Computed values

According to rVV10, C5P4 (R3c, rhombohedral) (remark: without LO-TO splitting) has a highest zone-center phonon of 1493 cm⁻¹.